First-principles data

AlW₄ (I4/m), (120) surface plane by DFT (r2SCAN) => specific surface energy 3.44 J/m2
As₄CoFe₃Li₄ (P4̄2m), (001) surface plane by DFT (r2SCAN) => specific surface energy 0.41 J/m2
Al₂SeSi (I4̄2d), (102) surface plane by DFT (r2SCAN) => specific surface energy 0.83 J/m2
AgLa₂O₄ (I4/mmm), (105) surface plane by DFT (r2SCAN) => specific surface energy 0.91 J/m2
Sn₂Sr (P3̄m1), (101̄1) surface plane by DFT (r2SCAN) => specific surface energy 0.61 J/m2
Er₄MgMn (F4̄3m), (100) surface plane by DFT (r2SCAN) => specific surface energy 1.05 J/m2
LiN₄Nb₂Ta (Pnn2), (103) surface plane by DFT (r2SCAN) => specific surface energy 2.42 J/m2
Fe₂S₄Sr (I422), (100) surface plane by DFT (r2SCAN) => specific surface energy 0.26 J/m2
Mn₃NiY₂ (R3̄m), (112̄0) surface plane by DFT (r2SCAN) => specific surface energy 1.39 J/m2
BiCdLi (Pnma), (210) surface plane by r2SCAN+rVV10 => specific surface energy 0.45 J/m2
CuFeN₄Si₂ (Pc), (210) surface plane by r2SCAN+rVV10 (remark: may be polar) => specific surface energy 2.30 J/m2
Ca2TiO4 (Pbam), (101) surface by DFT (r2SCAN) => specific surface energy 0.92 J/m2